DFT results

With DFT-r2SCAN, we obtain for TiAu2Cd [Fm-3m] (remark: without LO-TO splitting) a highest zone-center phonon frequency of 163 cm⁻¹.
With DFT-PBEsol, we obtain for ordered TiPtGe0.5Si0.5 [P-4m2, #115] a lowest optical phonon at the zone centre (negative if imaginary) of 113.1 cm⁻¹.
With DFT-PBEsol, we obtain for Co2Ni2GeTi [P4mm, #99] (remark: without LO-TO splitting) a highest zone-center phonon frequency of 292 cm⁻¹.
With r²SCAN+D3(BJ), we obtain for Hf2ZrSeTe5 [P3m1, #156] (at 8 gigapascals) a lattice constant a of 3.748 Å, a lattice constant c of 18.55 Å, a density of 8.571 g/cm³, a mean distance to the nearest neighbour of 2.777 Å, a shortest distance from Se to its first shell of neighbours of 2.626 Å and a longest distance from Se to its first shell of neighbours of 2.626 Å.
Calculations on YPdP [F-43m, #216] with PET-OMAD-S+D3(BJ) (machine-learned potential) yield a longitudinal speed of sound in a polycrystal of 5.146 km/s, a transverse speed of sound in a polycrystal of 2.508 km/s and an elastic Debye temperature of 314.3 K.
With DFT-r2SCAN, we obtain for TaMn4Ru [F-43m] a volume of 12 Å³ per atom.
With PET-MAD-S 1.6 (machine-learned potential), we obtain for Cs2CuAgPo2 [P-4m2] (remark: doubtful: the cell and its end members may not have kept one structure) an energy of mixing from CsAgPo and CsCuPo in the P4/nmm structure of 22.61 meV/atom.
With PET-MAD-S 1.6 (machine-learned potential), we obtain for AgAlSe2O8 [C2/m] a volume of 13 Å³ per atom.